Simulation summary

r2SCAN meta-GGA run on zinc-blende magnesium telluride, temperature: 600, carriers: electrons, doping: 19 finished: mobility of electrons at 600 K by AMSET along the second-best axis = 39 cm²/(V s), share of polar phonons in the pure crystal's scattering of electrons at 600 K = 92 %, rate at which polar phonons scatter electrons in the pure crystal at 600 K = 123.6 per ps, mobility with 10¹⁹ electrons per cm³ at 600 K by AMSET = 31 cm²/(V s), conductivity with 10¹⁹ electrons per cm³ at 600 K by AMSET = 49 S/cm, peak power factor with electrons at 600 K by AMSET along the best axis = 12.6 μW/(cm K²)